Calculated properties

Within DFT (r2SCAN), lithium at an interstitial site in B4 ZnO (charge +1) (remark: such values missed their lab check) is found to have an initial-state O 1s core-level binding-energy shift relative to the perfect crystal, averaged over 3 atoms 1.9 Å from the defect center of 0.60 eV, a ΔEB(O 1s) w.r.t. perfect bulk (initial-state approx., 1 atom, 2.5 Å from defect center) of 0.53 eV, an initial-state O 1s core-level binding-energy shift relative to the perfect crystal, averaged over 2 atoms 2.6 Å from the defect center of 0.53 eV and an initial-state O 1s core-level binding-energy shift relative to the perfect crystal, averaged over 3 atoms 3.8 Å from the defect center of 0.40 eV.
the aqueous reaction CH3C(O)OOH + Si(OH)3(SnH3) → CH3COOH + Si(OH)3(OSnH3) (undissociated molecules at 1 mol/L in pure water, no explicit solvent) was studied in ωB97M-V/SMD//B3LYP-D4 (remark: checked against only a few measurements), where its G(products) − G(reactants) at 25 °C equals -472.6 kJ/mol and its ΔE_elec of reaction equals -480.1 kJ/mol.
Within PBEsol on r²SCAN+rVV10 geometries, RP-phase Sr4Ti3O10 with 1 Zr_Ti per 2 f.u. (stress-free, space group C2/m, the ideal Ruddlesden-Popper cell's axes a ≤ b) (remark: not checked against measurements) is found to have a mean Sr Born charge Z* parallel to a of 2.44 e, a bb component of the Born effective charge tensor averaged over Sr sites of 2.44 e, an avg. Sr Born effective charge (BEC, cc component) of 2.69 e, a mean Ti Born charge Z* parallel to a of 6.95 e, a bb component of the Born effective charge tensor averaged over Ti sites of 6.95 e and an avg. Ti Born effective charge (BEC, cc component) of 6.05 e.
the reaction ReOBr(g) + e⁻ → ReO⁺(g) + Br(g) + 2e⁻ was studied in CCSD(T)//ωB97X-D3(BJ) (remark: not checked against measurements; some of this molecule's thresholds have a large triples correction; a ground state's spin is unsure), where its reaction threshold energy from thermochemistry at 0 K equals 12.49 eV.
Within a mean-field microkinetic model on optB88-vdW//rev-vdW-DF2 (worse than guessing on published processes), thermal ALD, film: CoAl, starting surface: CoAl(110), mixed Al/Co termination, pulse sequence: Co(CH2CHCH2)(CO)3, Al(C2H5)3 (doses: 10 Pa for 2 s then 100 Pa for 10 s, with 5 s purges) (remark: this model missed its lab check; growth from the precursor alone may be false; the model has no sink for the precursor's carbon, so any that stays limits growth; no growth of CoAl, with solid C favoured; that may be false, as this functional puts deposition too far uphill; not yet steady) is found to have a net Al GPC at 100 °C of 0.0089 atoms/nm² and a net Co GPC at 100 °C of 0.058 atoms/nm².
An aluminum-for-niobium substitution in B-Nb2O5 was studied in r²SCAN with HSE06 band edges (remark: a charge may not be stable), where its E_ZPL (electron capture, initial charge -1) equals 2.89 eV, its Franck-Condon shift dFC for capture of an electron by a center of charge -1 equals 1.10 eV, its average vibrational quantum for electron capture by a centre of charge -1 equals 57 meV, its S (Huang–Rhys, lower bound) for e⁻ capture at q = -1 equals 19.3, its classical barrier for nonradiative electron capture in the -1 charge state equals 0.72 eV and its full width at half maximum of the emission band at room temperature for electron capture at charge -1 equals 0.66 eV.
A carbon-for-nitrogen substitution next to an oxygen vacancy in sinoite (Si2N2O) (charge -1, atom: C with 3 Si at 1.75 to 1.76 Å, part of the defect) was studied in PBEsol ΔSCF on r²SCAN geometries (remark: such values missed their lab check), where its C 1s XPS chemical shift vs. C on the N site (q = -1) equals 0.11 eV.
cyclic CCCCHCH adsorbed on Al-terminated RuAl(100) was studied in rev-vdW-DF2, where its shortest C-Al distance (adsorbate C, surface Al) equals 1.92 angstrom, its shortest C-Ru distance (adsorbate C, surface Ru) equals 2.51 angstrom, its maximum C–C bond distance in the adsorbate equals 1.47 angstrom and its intra-adsorbate C–H bond length equals 1.09 angstrom.
Within PBE0-D3(BJ), gaseous AlCl(NH2)2 is found to have a μ of 2.42 D, an orbital energy of the HOMO of -7.34 eV, a theoretical HOMO–LUMO gap of 6.61 eV, a ZPE correction to the electronic energy of 139.0 kJ/mol, a standard molar entropy at 298 K of 327 J/(mol K) and a harmonic ν̃ of the most intense IR band of 349 cm^-1.
Au (Fm-3m) was studied in DFT (PBEsol) (remark: not checked against measurements), where its squared Drude plasma energy equals 79.6 eV².
Within detailed balance with unit sticking on optB88-vdW//rev-vdW-DF2, N2H4 adsorbed on the N/Ti-terminated TiN(100) surface (remark: the same calculation in rev-vdW-DF2 missed its lab check on binding energies) is found to have a log10 k_des (s⁻¹) at 200 °C of 5.8, a log10 k_des (s⁻¹) at 300 °C of 7.7 and a log10 k_des (s⁻¹) at 400 °C of 9.0.
Within DFT (r2SCAN), a Zn atom (neighbours O at 1.97, 2.02, 2.03 and 2.03 Å; nearest metal Zn at 2.69 Å; 5.11 Å from the defect) at an O vacancy (charge +1; the missing O was bonded to 1 In and 3 Zn; nearest metals Zn at 1.9 Å, Zn at 2.0 Å, Zn at 2.1 Å, In at 2.2 Å and Zn at 3.1 Å) in amorphous In-Zn oxide (In:Zn = 1:3) (remark: a learned potential made the glass; it may ionize in a larger cell; this form is never the stable one in HSE06) is found to have a s-projected atomic spin population (PAW sphere) of 0.002 electrons, a p-orbital spin population in the atom's PAW sphere of 0.002 electrons and a local d spin magnetization in the PAW sphere of 0.001 electrons.
CH3C* → CH2C* + H* on the Si-terminated TaSi2(10-12) surface was studied in r²SCAN+rVV10//rev-vdW-DF2 (remark: the same calculation in rev-vdW-DF2 missed its lab check), where its intrinsic activation energy of the surface step, from the adsorbed reactant equals 0.87 eV.
Within r²SCAN+rVV10//rev-vdW-DF2, the reaction Sc(CH3NCH2)(N(CH3)2)2* → Sc(N(CH3)2)2* + CH3NCH2* on Al/Sc-terminated Al3Sc(111) (remark: this method puts whole depositions too far uphill) is found to have a reaction energy at infinite separation of the adsorbed species of -0.31 eV.
one Na atom on free-standing monolayer InSe with one Se vacancy in the upper face was studied in HSE06+rVV10 on r²SCAN+rVV10 geometries (remark: the same calculation in r2SCAN+rVV10 missed its lab check), where its binding energy at the global-minimum site with respect to the free atom, positive if bound equals 1.99 eV, its transition-state energy relative to the isolated atom, for passage through the sheet equals 0.33 eV, its lowest-energy-site energy with respect to an adatom on the pristine monolayer equals -0.80 eV and its ETS for penetration vs. adatom on the pristine sheet equals 1.51 eV.
The reaction [C4H12NSi]* + Ru(acac)2(CO)2 → [C4H12NSi]Ru(acac)2(CO)* + CO (Ru(acac)2(CO)2 = bis(acetylacetonato)dicarbonylruthenium) at a full inhibitor layer of bis(dimethylamino)dimethylsilane (bound by SiMe2(NMe2)2 + H* → SiC4H12N* + C2H7N; 2.1 per nm²), less one molecule per cell, on a-SiO2 with a surface OH coverage of 4.1 per nm² (1.45 nm² cell) was studied in r²SCAN+rVV10 (remark: one patch of a glass that a learned potential made; the reference layer relaxed to a lower form; the slab has a lower form), where its atoms-in-molecules (AIM) charge of the reacting N atom at the transition state equals -1.39 e, its atoms-in-molecules (AIM) charge of the reacting Ru atom at the transition state equals 1.34 e and its atoms-in-molecules (AIM) charge of the reacting C atom at the transition state equals 1.16 e.
the gas-phase reaction La(OMe)3 + NH3 → La(NH2)(OMe)2 + MeOH was studied in ωB97M-V (remark: not checked against measurements; the saddle lies below the separated products; the reactants first form a complex; the barrier from the reactants' complex may be much higher), where its enthalpy of activation, ΔH‡, at T = 298 K for a single step, with separated reactants as the zero of enthalpy equals -7.4 kJ/mol, its single-step activation free energy from separated reactants at 298 K and 1 bar equals 40 kJ/mol, its single-step activation free energy from separated reactants at 500 K and 1 bar equals 73 kJ/mol, its single-step activation free energy from separated reactants at 700 K and 1 bar equals 105 kJ/mol and its activation entropy ΔS‡ at 298 K and 1 bar, elementary step, referenced to the isolated reactants equals -158 J/(mol K).
Within hybrid DFT (HSE06), Li migration by the interstitial mechanism in alpha-quartz GeO2 (P3121) (path: the lowest for long-range travel along one line, charge +1) (remark: not checked against measurements) is found to have an activation energy for migration of 0.20 eV, a volume of migration, defined as +∂Em/∂p of 1.0 Å³, a strain derivative of the migration barrier for biaxial strain in the (001) plane (tensile positive) of -9 meV/%, a lower limit over orientations of the slope of hopping barrier versus tensile strain, uniaxial loading along [100] of -11 meV/% and a maximum strain derivative of the migration barrier over orientations, uniaxial stress along [100] (tensile strain positive) of 12 meV/%.
Within DFT (PBEsol), amorphous W45B30N25 (melt-quenched) (remark: some light atoms bonded to each other; a learned potential made the glass) is found to have a typical N–N nearest-neighbor distance of 2.56 angstrom, a typical d(N–nearest B) of 2.36 angstrom, a typical d(N–nearest W) of 2.01 angstrom, a typical B–B nearest-neighbor distance of 1.77 angstrom, a typical d(B–nearest W) of 2.22 angstrom and a typical W–W nearest-neighbor distance of 2.71 angstrom.
Within PBEsol on r²SCAN+rVV10 geometries, rutile-type TiO2 with 4 substitutional Al on the Ti sublattice and 2 vacancies on the O sublattice per 16-formula-unit cell (lowest arrangement found, stress-free, space group C2/m, the ideal rutile cell's axes a ≤ b) (remark: not checked against measurements) is found to have a mean O Born charge Z* parallel to a of -2.38 e, a bb component of the Born effective charge tensor averaged over O sites of -2.34 e and an avg. O Born effective charge (BEC, cc component) of -3.00 e.
Within B2GP-PLYP-D3(BJ)//ωB97X-D3(BJ), the gas-phase dissociative ionization e⁻ + SiHMe3 → SiHMe2⁺ + CH3 + 2 e⁻ (remark: not checked against measurements) is found to have a reaction threshold energy from thermochemistry at 0 K of 10.45 eV.
a shorted metal-ferroelectric-metal structure of Pca2_1 Hf0.5Zr0.5O2(001) with W(110) as top and bottom electrodes (8 cation planes thick, ordered alloy, bcc W strained to fit the film, abrupt single-domain model, polarization counted from cubic fluorite, with 1 O added for each outermost cation at its top interface, polarized away from the top interface) was studied in PBEsol on r²SCAN+rVV10 geometries (remark: not checked against measurements; includes any change in the interface's reconstruction), where its O insertion energy at the stoichiometric interface (μO from O2 at 0 K, no correction applied) equals -3.80 eV per O added.
An In atom (bonded to 4 O; to 5 O without the defect; 2.58 Å from the defect) at an O vacancy (charge +2; the missing O was bonded to 3 In; nearest metals In at 2.4 Å, In at 2.6 Å, In at 2.9 Å, In at 2.9 Å and Zn at 3.2 Å) in amorphous In-Ga-Zn oxide (In:Ga:Zn = 10:1:1) was studied in DFT (r2SCAN) (remark: such values missed their lab check, which had only other elements; a learned potential made the glass), where its QCC C_Q for In-115 equals -317 MHz and its ηQ equals 0.69.
interstitial oxygen in amorphous indium gallium oxide (In:Ga = 2:1) (at a site where it rests at charge 0 as a peroxide ion, with O bonded to In at 2.26 Å, In at 2.35 Å, and O bonded to Ga at 1.93 Å, In at 2.21 Å, In at 2.40 Å, Fermi level at the conduction band minimum, against ½O2) was studied in HSE06 (relaxed in HSE06) (remark: a learned potential made the glass; not checked against measurements, and a related check on crystals missed; one site in one model; includes a lasting rearrangement of the glass), where its E^f (q = -2) equals -1.20 eV.
the Y + Nb system (two neutral atoms in free space) (lowest electronic state found, classical scattering by the repulsive part of the potential, by centre-of-mass energy) was studied in scalar-relativistic r²SCAN (remark: not checked against measurements), where its MTCS at 100 eV equals 4.76 Å², its MTCS at 300 eV equals 3.07 Å², its MTCS at 1000 eV equals 1.68 Å² and its MTCS at 3000 eV equals 0.868 Å².
one Na atom on free-standing monolayer 1H-MoS2 with O in place of one S of the upper face (where it lands from above) was studied in r²SCAN+rVV10 (remark: this method missed its lab check), where its atom height above the monolayer mid-plane equals 3.13 angstrom.
Within HSE06 on r²SCAN+rVV10 geometries, an isolated slab with 8 metal-atom layers built from bulk ferroelectric Pca21 Hf0.5Zr0.5O2 in the (100) orientation (polar axis c, Hf and Zr in alternate planes, with 2 H2O taken up on each face per 26 Å² cell) (remark: not checked against measurements; sensitive to the arrangement of H; the k-mesh can miss a band edge) is found to have an electron affinity (EA) based on the bulk conduction band edge, on the face with positive polarisation charge of 1.14 eV and an electron affinity E_vac − EC (bulk EC, surface with negative bound polarization charge) of 1.58 eV.
Within r²SCAN+rVV10, polar orthorhombic (Pca21) Hf0.5Zr0.5O2 with Ga on 6.25% of the cation sites and compensating vacancies on 1.56% of the O sites ((111) film at +2% biaxial strain, one quasi-random Hf15Zr15Ga2O63 cell, uniform polarization reversal with the polar and spacer layers swapping roles) (remark: not checked against measurements; probably an upper bound) is found to have an energy barrier to polarisation reversal, ΔEb of 29.3 meV per formula unit.
Within CCSD(T)//ωB97X-D3(BJ), gaseous RuF3Cl (name: chlorotrifluororuthenium) (remark: not checked against measurements; a ground state's spin is unsure; an electronic state is unsure) is found to have an IP_vert of 12.02 eV.
Within one-shot HSE06 on r²SCAN+rVV10 orbitals and geometries, an isolated slab with 4 metal-atom layers built from bulk P42/nmc HfO2 in the (110) orientation (indexed on a 3.6 × 3.6 × 5.2 Å cell, in-plane lattice relaxed, with areas as cut, bare, held to its symmetry) (remark: not checked against measurements) is found to have a bulk energy of the parent phase with respect to monoclinic P21/c bulk of 155.5 meV per cation.
Within DFT (PBEsol), polar orthorhombic (Pca21) Hf0.5Zr0.5O2 with Gd on 6.25% of the cation sites and compensating vacancies on 1.56% of the O sites ((111) film at +1% biaxial strain, one quasi-random Hf15Zr15Gd2O63 cell, uniform polarization reversal through the tetragonal structure) (remark: the same calculation in r2SCAN+rVV10 missed its lab check; the tetragonal structure is distorted; real films switch at far lower fields) is found to have a forward-switching intrinsic Ec, from the steepest gradient of the energy–polarization path of 10.8 MV/cm and an intrinsic coercive field from the maximum slope of the switching path, backward of 7.8 MV/cm.
Within r²SCAN+SOC, Y2Ir3Ge5 (Ibam, No. 72) (r2SCAN structure, axes c < a < b) is found to have a Sharvin conductance per unit area through the (111) plane of 0.201 ×10¹⁵ S/m².